First-principles data

According to DFT-r2SCAN, BaAu11In in C2/m has an occupation n_5p per In atom of 2.6 and an occupied In 5p band center relative to the Fermi level of -3.97 eV. According to DFT-r2SCAN, monoclinic Mg16ZnAl12 in Cm has an orbital-resolved DOS at EF for Zn 3d (eV⁻¹ per Zn atom) of 0.008 and an orbital-resolved DOS at EF for Al 3p (eV⁻¹ per Al atom) of 0.29. At the DFT-r2SCAN level, tetragonal Sr2PdAu7 in P-4m2 shows an interband part of Im ε(ω) at a photon energy of 3 eV of 8.9 and an interband part of Im ε(ω) at a photon energy of 5 eV of 5.9. At the DFT-r2SCAN level, tetragonal BaRhZn2Ga in P4/mmm shows a mean atomic volume of 22.8 A^3/atom. According to r2SCAN+U, rhombohedral UAmO4 in R-3m has a Nv at room temperature of 1.6e+20 per cm³, an energy separation to the next valence band of the same spin of 0.00 eV and a magnitude of the VBM offset between spin channels of 2.47 eV. According to r2SCAN+rVV10, SnSb2O3Br2 in P21/m has an avg. Bader vol. (Sn) of 25.5 Å^3, an avg. Bader vol. (Sb) of 23.5 Å^3, an avg. Bader vol. (O) of 14.3 Å^3 and an avg. Bader vol. (Br) of 38.5 Å^3. According to DFT-r2SCAN, tetragonal Sr2IrPt3Sb4 in P-4m2 has a theoretical SOC-corrected band gap of 0.00 eV. At the DFT-r2SCAN level, NaCu4(AsO4)3 in C2/c shows an E_hull of 0.0 meV per atom, a cohesive energy of 4.17 eV atom⁻¹ and a crystallographic density Dx of 4.77 g/cm³.